Within r²SCAN, orthorhombic Zr2Mn5B4 in Fmmm is found to have an E_form of -0.35 eV/atom.
monoclinic CuHf2F11 in C2/c was studied in r²SCAN, where its E_form equals -3.31 eV/atom.
Within r²SCAN, monoclinic Cr2Mn4Al3C3 in C2/c is found to have an E_form of -0.17 eV/atom.
Within r²SCAN, tetragonal SrMg6Sn2 in P4/mmm is found to have an E_form of -0.26 eV/atom.
Within r2SCAN+rVV10, triclinic RbNpI4 in P-1 is found to have an E_form of -1.46 eV/atom.
Within r2SCAN+rVV10, monoclinic CsTl2TeSe in P21/m is found to have an E_form of -0.66 eV/atom.
Within r2SCAN+rVV10, tetragonal La8Sb5Te in I-4 is found to have an E_form of -1.38 eV/atom.
monoclinic CuTaNbTe4 in Pm was studied in r²SCAN, where its E_form equals -0.39 eV/atom.
Within r2SCAN+rVV10, rhombohedral Tl2CeI6 in R-3 is found to have an E_form of -1.04 eV/atom.
Ca5Ge3H in I4/mcm was studied in r²SCAN, where its E_form equals -0.74 eV/atom.
Within r²SCAN, orthorhombic La3Pt4In4 in Immm is found to have an E_form of -1.03 eV/atom.
Within r2SCAN+U+rVV10, tetragonal Rb2NiBr4Cl2 in I4/mmm is found to have an E_form of -1.15 eV/atom.
orthorhombic Sc2SbSe in Pmma was studied in r²SCAN, where its E_form equals -1.44 eV/atom.
trigonal Ba3Sc2NpO9 in P-3m1 was studied in r²SCAN, where its E_form equals -3.48 eV/atom.
monoclinic C11H14ClNO2 in P21 was studied in r2SCAN+rVV10, where its E_form equals -0.24 eV/atom.
Within r²SCAN, tetragonal LaMgPbH in P4/nmm is found to have an E_form of -0.66 eV/atom.
Within r2SCAN+rVV10, monoclinic CuNi2Te3 in P21/m is found to have an E_form of -0.12 eV/atom.
Within r²SCAN, Zr2Ru5GaSi2 in P4/mbm is found to have an E_form of -0.74 eV/atom.
Within r²SCAN, trigonal Cs3As2F9 in P-3m1 is found to have an E_form of -2.61 eV/atom.
trigonal KLiIrBr6 in P-31c was studied in r2SCAN+rVV10, where its E_form equals -0.94 eV/atom.
C12H15N5O8 in P-1 was studied in r2SCAN+rVV10, where its E_form equals -0.54 eV/atom.
orthorhombic Ba2Se3 in Cmc21 was studied in r2SCAN+rVV10, where its E_form equals -1.86 eV/atom.
Within r²SCAN, hexagonal ScNi6Ge4 in P-6m2 is found to have an E_form of -0.44 eV/atom.
Within r²SCAN, tetragonal Pd14ZnBi in P4/mmm is found to have an E_form of -0.15 eV/atom.